{"formula": "the gas-phase ligand exchange SiH(CH3)3 + Si(CH3)3(N(CH3)2) → SiH(CH3)2(N(CH3)2) + Si(CH3)4", "xc": "CCSD(T)//ωB97X-D3(BJ)", "remark": "not checked against measurements", "ΔH_rxn at 298 K [kJ mol⁻¹]": 1.1}
{"formula": "homogeneous gas-phase protolytic reaction between Nb(NH₂)Cl₄ and NH₃ producing Nb(NH₂)₂Cl₃ and HCl", "xc": "r²SCAN-D4//ωB97X-D3(BJ)", "remark": "the same calculation in ωB97M-V missed its lab check on transition metals' reaction enthalpies", "ΔH_rxn at 298 K [kJ mol⁻¹]": 50.6}